Simulation summary

| compound | system | functional | remark | bonded O–C distance [Å] | bonded O–Al distance [Å] | bond length between adsorbate O and surface Hf [Å] | Δz above the uppermost heavy atom of the adsorbate-free surface [Å] |
|---|---|---|---|---|---|---|---|
| hydroxyl-covered m-HfO$_2$($\bar{1}$11) with terminal OH at 2.3/nm², bridging OH at 2.3/nm² and H$_2$O at 2.3/nm² | O atom (in C4H10AlO; bonded to C and Al, and to Hf of the surface) of the adsorbed product of the step O-H* + AlMe2(OiPr) → O-AlMe(OiPr)* + CH4, surface coverage 0.76 nm⁻² | r2SCAN+rVV10 | the product may have lower forms | 1.44 | 1.80 | 2.29 | 0.3 |